Within GGA-PBEsol, the band of the bend of SiH bonded to Ge and two Si (2 modes per cell) at the reacting site before the step GeH3* → GeH* + H2(g) (at two bonded surface atoms (Ge-GeH3 and Ge-H)) on otherwise H-covered Si(110) (1.3 nm² cell) (remark: not checked against measurements) is found to have an integrated IR absorption intensity per cell, polarised along the surface normal of 0.8 km/mol. Within GGA-PBEsol, the band of the rock of CH3 bonded to Si (mixed with the antisymmetric Si-C stretch of CH3 bonded to Si; the 3rd highest in wavenumber of 3 such; one mode per cell) at the reacting site after the step O-H* + SiMe3Cl → O-SiMe2Cl* + CH4 on SiO₂ (amorphous, surface OH: 4.1 nm⁻²) (simulation cell of 1.5 nm²) (remark: not checked against measurements; one small patch, and a learned potential made the glass; the product may have lower forms) is found to have an integrated IR absorption intensity per cell, polarised along the surface normal of 2.8 km/mol.